Simulation summary

## Hg₂PdSr (Cmcm)
DFT (r2SCAN) results
width of the photon-energy interval showing hyperbolic behaviour: 0.00 eV
chroma √(a*² + b*²): 8
perceptual lightness L*: 83
red–green coordinate a*: 0.00
CIE b*: 8
minimum principal-axis plasma energy ħω_p,min: 3.84 eV

## ordered Rb₁.₂₅Na₀.₇₅Te (Pm)
r2SCAN+rVV10 results
magnetic moment per atom: 0.00 μB per atom

## AuKF₂ (I4/mcm)
r2SCAN+rVV10 results
mass density: 6.53 g/cm³
energy relative to competing phases: 178 meV per atom
E_coh: 3.43 eV/atom

## Na2AgBi (Cmcm)
r2SCAN+rVV10 results
total (electronic + ionic) dielectric constant: 18.5